DFT results

[MS2] Cd2MnCl6 (P-31m) (remark: doubtful: it includes the strain energy of another functional's geometry): E_f = -1.2 eV atom⁻¹
[HSE] AlCu2Mo (P63/mmc, #194) (remark: doubtful: it includes the strain energy of another functional's geometry): E_f = 0.2 eV atom⁻¹
[rev-vdW-DF2] Nb2S8SnTi (P-1, #2): E_f = -1.0 eV atom⁻¹
[GGA-PBEsol] In4La3S12Y (Pm, #6): E_f = -1.4 eV atom⁻¹
[GGA-PBEsol] HgSeTe4Zn4 (Cm, #8): E_f = -0.4 eV atom⁻¹
[MS0] AgScSrTe3 (Cmcm, #63): E_f = -1.2 eV atom⁻¹
[LDA] Ge2W (P6222, #180) (remark: doubtful: it includes the strain energy of another functional's geometry): E_f = 0.1 eV atom⁻¹
[MS2] Mg2NiZn (Fm-3m): E_f = -0.1 eV atom⁻¹